Calculated properties

RbNaHI (space group P4mm), +2% uniaxial strain along [001], other dimensions held by SevenNet-0 (machine-learned potential) → strain energy Es 0.799 meV/atom, uniaxial normal stress (compression negative) 0.351 GPa